First-principles data

ZrIrCoAl [F4̄3m, #216] by BEEF-vdW → net moment 0.25 μB/atom
Ta4CoSi [I422], +1.6% uniaxial strain along [110] by DFT-HSE06 → density of states within about 0.2 eV of the Fermi level 0.727 states/eV per atom, energy relative to the unstrained cell 4.055 meV/atom, uniaxial stress, positive in tension 5.016 GPa
Ta2Pd3Ru3Si4 [I4/mmm] by LDA (VWN) (remark: doubtful: it includes the strain energy of another functional's geometry) → energy of mixing from TaRu3Si2 and TaPd3Si2 in the P4/mmm structure 38.29 meV/atom
Y₂ZnCo₃ [R3̄m, #166] by DFT-PBEsol → elastic constant C13 85.39 GPa, elastic constant C33 127.9 GPa, elastic constant C44 35.39 GPa, largest spin moment on one atom 0.658 μB, Poisson's ratio (Hill average) 0.362, longitudinal speed of sound in a polycrystal 4.564 km/s
TaAlCo₄ [F4̄3m, #216] by TM → energy of formation -0.22 eV/atom
Zr₄PdPt₃Ge₄ [P4̄3m, #215] by AM05 → hole mass (harmonic mean over directions) 0.431 m_e
Hf₃ZrV₄Ge₄ [I4mm, #107] by DFT-PBEsol → density of states within about 0.4 eV of the Fermi level 0.464 states/eV per atom, shear modulus (Hill average) 82.07 GPa, Young's modulus (Hill average) 211.5 GPa, highest zone-centre vibration of the computed cell 319.9 cm⁻¹, energy of mixing from HfVGe and ZrVGe in the P4/nmm structure 0.350 meV/atom, Poisson's ratio (Hill average) 0.288
Mg₂VI₆ [P3̄1m, #162] by rVV10 (remark: doubtful) → mean electron mass 1.45 m_e
Ge3HfO8 [P2/m] by DFT-HSE06 → calculated smallest direct gap 3.449 eV
CoSn [P21/m], on the lattice of AuSn by r2SCAN+rVV10 → net moment 0.87 μB/atom
VReS₃Se [P3m1, #156], on the lattice of WReS3Se by rVV10 (remark: doubtful: the cells may be in different spin or electronic states, so their differences needn't come from the stated change) → lowest optical phonon at the zone centre (negative if imaginary) 23.00 cm⁻¹
ordered Cd₀.₂₅Mg₀.₇₅O [P4̄m2, #115] by DFT-r2SCAN → volume 12.9 Å³/atom
MoSnPb [Ima2, #46] by DFT-HSE06 → volume 21.3 Å³/atom
Ga3AlSb3As [Pm] by MACE-MPA-0 (machine-learned potential) (remark: without LO-TO splitting) → top optical phonon 305 cm-1
V₂S₅ [P2₁/m, #11] by r2SCAN+D3(BJ) → energy of formation -0.72 eV/atom
Rb₂InBi [Cmcm, #63] by r2SCAN+SOC → density of states within about 0.2 eV of the Fermi level 0.801 states/eV per atom
MgCd2Zn2O5 [R3m], +2% biaxial strain in the (10-10) plane by HISS → calculated smallest direct gap 2.545 eV, energy relative to the unstrained cell 6.217 meV/atom, mean in-plane stress, positive in tension 3.753 GPa
Co₂NiSi₃P₆ [C2, #5], +2.4% biaxial strain in the (010) plane by DFT (LDA) → volume 16.3 Å³/atom
La2Zr2O5Te2 [I4/mmm], at 3 GPa by DFT-HSE06 → change in volume -6.452 %
Ca₆ZrO₈ [Fm3̄m, #225] by PET-OMat-S (machine-learned potential) → longitudinal speed of sound in a polycrystal 7.185 km/s, transverse speed of sound in a polycrystal 4.265 km/s, elastic Debye temperature 572.0 K
Zr₂AgAuZn₂ [P6̄m2, #187], at 5 GPa by DFT-HSE06 (remark: without LO-TO splitting) → top optical phonon 246 cm-1
Rh2Bi2SeS [P21] by r2SCAN+SOC → energy of formation -0.45 eV/atom
LuZrTaO₆ [P4₂nm, #102] by DFT-r2SCAN → hole mass (harmonic mean over directions) 2.792 m_e
ordered Cd₀.₇₅Zn₀.₂₅Se [R3m, #160] by MACE-MPA-0 (machine-learned potential) → energy of formation -0.64 eV/atom